1. interfacial O at coincident Cu(111)/Ti(0001), energetically preferred site, coverage of one solute per 0.66 nm², surface cells matched 4:3, misorientation 30°, Ti in-plane strains -0.6% and -0.6%: r²SCAN (remark: an idealized interface, with no sites tried inside the Ti) closest O-Ti separation at the solute atom 1.88 Å, Voronoi atomic volume of segregated O 10.4 Å^3